1. Al$_6$Cd$_5$O$_{14}$ (Cmc2$_1$): r²SCAN shear modulus 40 GPa, Young's modulus 108 GPa
2. Ir$_2$Ru$_3$V (Cmcm): r²SCAN shear modulus 195 GPa, Young's modulus 489 GPa